Simulation summary

ωB97X-D3(BJ) gives gaseous ZnMe(NEtMe)⁻ (doublet, anion of: (ethylmethylamido)(methyl)zinc) (remark: the ion is at best metastable) a Hirshfeld atomic charge of Zn of -0.02 e, a total Hirshfeld charge of the methyl group of -0.42 e, a Hirshfeld charge of the ethylmethylamido group of -0.56 e, a Hirshfeld spin population on the Zn atom of 0.74, a sum of Hirshfeld atomic spin populations over the methyl ligand of 0.14 and a Hirshfeld spin population on the NEtMe ligand of 0.12. r2SCAN+rVV10 gives Br/Au(100) with 17.8 Br atoms nm⁻² adsorbed on the originally clean surface (1.34 nm² surface cell) (remark: a rebuilt layer, which a real surface needn't reach) a back bonds broken per computational cell of 54. DFT (r2SCAN) predicts that the (C_i + H_i) complex in Si (charge 0, C1 symmetry, local vibrational mode: the 2nd highest of 7, a bend or wag of H across its bond to C) has a fractional contribution of the defect's hydrogen atom to the kinetic energy of the mode of 0.91, a fractional contribution of the defect's carbon atom to the kinetic energy of the mode of 0.08 and an angle of the mode eigenvector to a ⟨110⟩ axis at the defect's hydrogen atom of 13 °. harmonic transition-state theory on RPBE//rev-vdW-DF2 gives the reaction CoCp(CO)2* → Co(cyclo[CCHCHCHCH])(CO)2* + H* on Al/Co-terminated CoAl(110) (remark: the program warned about an electronic state; it probably has a faster way to split) a log10 of the rate constant of the forward reaction in s⁻¹ at 200 °C of 8.3, a log10 of the rate constant of the forward reaction in s⁻¹ at 300 °C of 9.1 and a log10 of the rate constant of the forward reaction in s⁻¹ at 400 °C of 9.6. hybrid DFT (HSE06) predicts that a single F-for-O substitution in a low-density model of amorphous InGaZnO4 at 5.24 g/cm³ (O site originally coordinated by Ga (1.87 Å) and two In (2.11 and 2.15 Å)) (remark: a learned potential made the glass; not checked against measurements; one site in one model) has a reaction energy E_r for occupying the vacant O site from ½F2 (charge state going from 0 to +1, electron chemical potential at the CBM, negative if downhill) of -3.74 eV and a reaction energy E_r for occupying the vacant O site from ½F2 (charge state going from +2 to +1, electron chemical potential at the CBM, negative if downhill) of -4.41 eV. PBE0-D3(BJ)//ωB97X-D3(BJ) predicts that the gas-phase dissociative ionization e⁻ + Ti(NHMe)(OMe)3 → Ti(OMe)3⁺ + NHMe + 2 e⁻ (remark: not checked against measurements) has a thermochemical threshold at 0 K of 9.69 eV. optB88-vdW//rev-vdW-DF2 predicts that the reaction Ru(EtCp)(dmpd)* → Ru(CH3C(CH)CHC(CH2)CH3)(EtCp)* + H* on Ru(0001) precovered with 0.6 dmpd per nm² (1.59 nm² cell, dmpd: 2,4-dimethylpentadienyl) (remark: the same calculation in rev-vdW-DF2 missed its lab check on clean surfaces' barriers; it binds differently on the clean surface) has a transition-state destabilisation relative to the clean surface, both energies referenced to the gas (positive = less stable) of 0.29 eV. rev-vdW-DF2 predicts that Rh(acac)(CO)2 adsorbed on Rh(111) precovered with 6.4 CH3 per nm² (1.57 nm² cell, acac: acetylacetonate) has a shortest adsorbate-surface Rh-Rh bond length of 2.70 Å, a shortest C–Rh bond length between adsorbate and surface of 1.92 Å, a largest C-C bond length inside the adsorbate of 1.51 Å, a d_Rh–O of the adsorbed species of 2.07 Å, a maximum C–O bond distance in the adsorbate of 1.28 Å and a maximum Rh–C bond distance in the adsorbate of 2.04 Å.